ordered W$_{0.5}$Mo$_{0.5}$S$_{0.5}$Se$_{1.5}$ [Cm, monoclinic], -2.4% biaxial strain in the (100) plane by PET-OMat-S+D3(BJ) (machine-learned potential) -> energy relative to the unstrained cell 16.38 meV/atom, mean in-plane stress, positive in tension -5.842 GPa
Hf2NbVO8 [Cmm2], -1% uniaxial strain along [100] by PET-OMat-S (machine-learned potential) -> energy relative to the unstrained cell 1.525 meV/atom, uniaxial stress, positive in tension -3.968 GPa
V$_{2}$N [I4$_{1}$/amd, tetragonal], +3.38% shear strain between [110] and [001] by MACE-MPA-0 (machine-learned potential) -> energy relative to the unstrained cell 2.188 meV/atom, shear stress 1.937 GPa
Al$_{4}$NPAs$_{2}$ [Cm, monoclinic], -3% biaxial strain in the (001) plane by GFN1-xTB (tight binding) -> energy relative to the unstrained cell 12.37 meV/atom, mean in-plane stress, positive in tension -3.554 GPa
VTiO$_{4}$ [P2$_{1}$/c, monoclinic], -0.5% biaxial strain in the (001) plane by PET-OMat-S (machine-learned potential) -> energy relative to the unstrained cell 0.642 meV/atom, mean in-plane stress, positive in tension -1.897 GPa
Al$_{2}$GaBAs$_{4}$ [Cm, monoclinic], +2.4% uniaxial strain along [100] by SevenNet-l3i5+D3(BJ) (machine-learned potential) -> energy relative to the unstrained cell 2.972 meV/atom, uniaxial stress, positive in tension 1.976 GPa
ordered BaZr$_{0.5}$Ti$_{0.5}$O$_{3}$ [Fm-3m, cubic], +1% uniaxial strain along [001], other dimensions held by DFT-PBEsol -> energy relative to the unstrained cell 1.141 meV/atom, uniaxial stress, positive in tension 3.028 GPa
ordered In$_{0.75}$Ga$_{0.25}$P [P-4m2, tetragonal], +1.6% biaxial strain in the (001) plane, other dimensions held by GFN1-xTB (tight binding) -> energy relative to the unstrained cell 5.929 meV/atom, mean in-plane stress, positive in tension 2.268 GPa
CSiO$_{4}$ [I4$_{1}$md, tetragonal], +1.2% uniaxial strain along [110] by PET-OMat-S (machine-learned potential) -> energy relative to the unstrained cell 0.431 meV/atom, uniaxial stress, positive in tension 1.177 GPa
ordered Cd$_{0.25}$Zn$_{0.75}$O [Cm, monoclinic], +1% biaxial strain in the (100) plane by MACE-MPA-0 (machine-learned potential) -> energy relative to the unstrained cell 1.372 meV/atom, mean in-plane stress, positive in tension 1.620 GPa
In$_{2}$CuLiTe$_{4}$ [I-4, tetragonal], +3% biaxial strain in the (001) plane by PET-MAD-S 1.6 (machine-learned potential) -> energy relative to the unstrained cell 6.564 meV/atom, mean in-plane stress, positive in tension 1.087 GPa
ordered W$_{0.5}$Mo$_{0.5}$N [Imm2, orthorhombic], -0.5% uniaxial strain along [100] by DFT-r2SCAN -> energy relative to the unstrained cell 0.453 meV/atom, uniaxial stress, positive in tension -2.650 GPa
ordered Ge$_{0.5}$Si$_{2}$Sn$_{0.5}$C$_{2}$ [Imm2, orthorhombic], +3% biaxial strain in the (001) plane by DFT-PBEsol (remark: doubtful) -> energy relative to the unstrained cell 16.58 meV/atom
TaBiSr$_{2}$O$_{6}$ [R-3, rhombohedral], +2% biaxial strain in the (0001) plane by optB88-vdW -> energy relative to the unstrained cell 10.17 meV/atom, mean in-plane stress, positive in tension 5.268 GPa
K2NiF4-type RuSr$_{2}$O$_{4}$, -1% uniaxial strain along [100] by PET-OMat-S (machine-learned potential) -> energy relative to the unstrained cell 0.749 meV/atom, uniaxial stress, positive in tension -1.682 GPa
HfC [P6$_{3}$mc, hexagonal], -1.5% biaxial strain in the (0001) plane by revPBE -> energy relative to the unstrained cell 3.538 meV/atom, mean in-plane stress, positive in tension -2.422 GPa
In$_{2}$Cu$_{3}$ScO$_{6}$ [C2/m, monoclinic], -0.8% biaxial strain in the (001) plane by DFT-PBEsol -> energy relative to the unstrained cell 1.160 meV/atom, mean in-plane stress, positive in tension -1.499 GPa
ordered In$_{0.4}$Ga$_{0.4}$Al$_{0.2}$As [R3m, rhombohedral], -2% uniaxial strain along [1-100] by PET-MAD-S 1.6 (machine-learned potential) -> energy relative to the unstrained cell 2.619 meV/atom, uniaxial stress, positive in tension -1.698 GPa
InCuSe$_{2}$ [P-4m2, tetragonal], +2% uniaxial strain along [001] by optB88-vdW -> energy relative to the unstrained cell 1.007 meV/atom, uniaxial stress, positive in tension 0.622 GPa
Al$_{2}$GeSiO$_{7}$ [Cm, monoclinic], +1% biaxial strain in the (001) plane by rigid-ion Morse (force field) -> energy relative to the unstrained cell 2.192 meV/atom, mean in-plane stress, positive in tension 3.364 GPa
Y$_{2}$Ba$_{3}$S$_{6}$ [I4/mmm, tetragonal], +3.38% shear strain between [100] and [001] by DFT-PBE -> energy relative to the unstrained cell 1.172 meV/atom, shear stress 0.370 GPa
Ga$_{7}$P$_{4}$As$_{2}$Sb [R3m, rhombohedral], +1.5% uniaxial strain along [0001], other dimensions held by DFT-PBE -> energy relative to the unstrained cell 2.017 meV/atom, uniaxial stress, positive in tension 1.996 GPa
CuAu-ordered Ga2AsP [P-4m2], +2% biaxial strain in the (001) plane by SevenNet-l3i5 (machine-learned potential) -> energy relative to the unstrained cell 5.460 meV/atom, mean in-plane stress, positive in tension 1.955 GPa
ordered Ge$_{1.5}$Si$_{1.5}$N$_{4}$ [R3, rhombohedral], +0.5% biaxial strain in the (0001) plane by DFT-PBE -> energy relative to the unstrained cell 0.789 meV/atom, mean in-plane stress, positive in tension 2.449 GPa
Al$_{2}$CuRu [P4/mmm, tetragonal], -2% biaxial strain in the (100) plane by PET-OMat-S (machine-learned potential) -> energy relative to the unstrained cell 8.677 meV/atom, mean in-plane stress, positive in tension -5.293 GPa
TiO$_{2}$ [P3$_{1}$21, trigonal], +1.5% uniaxial strain along [0001], other dimensions held by DFT-PBE -> energy relative to the unstrained cell 1.298 meV/atom, uniaxial stress, positive in tension 1.545 GPa
c-BN, -1.6% biaxial strain in the (001) plane by DFT-PBE -> energy relative to the unstrained cell 8.725 meV/atom, mean in-plane stress, positive in tension -14.85 GPa
Cu$_{2}$O [Pn-3m, cubic], -1.5% uniaxial strain along [001] by MACE-MPA-0+D3(BJ) (machine-learned potential) -> energy relative to the unstrained cell 0.273 meV/atom, uniaxial stress, positive in tension -0.453 GPa
FeNi$_{4}$CuS$_{8}$ [F-43m, cubic], +2% uniaxial strain along [111] by PET-OMAD-S (machine-learned potential) -> energy relative to the unstrained cell 2.142 meV/atom, uniaxial stress, positive in tension 2.383 GPa
ordered Hg$_{0.5}$Zn$_{0.5}$S$_{0.5}$Se$_{0.5}$ [P3m1, trigonal], +1.6% biaxial strain in the (0001) plane, other dimensions held by DFT (LDA) -> energy relative to the unstrained cell 5.061 meV/atom, mean in-plane stress, positive in tension 2.118 GPa
NaFeO2 [C2/m], +2.4% biaxial strain in the (100) plane by SevenNet-l3i5 (machine-learned potential) -> energy relative to the unstrained cell 7.617 meV/atom, mean in-plane stress, positive in tension 4.437 GPa
ordered Sn$_{0.25}$Si$_{0.75}$ [P-4m2, tetragonal], +2.25% uniaxial strain along [110] by GFN1-xTB (tight binding) -> energy relative to the unstrained cell 2.525 meV/atom, uniaxial stress, positive in tension 1.503 GPa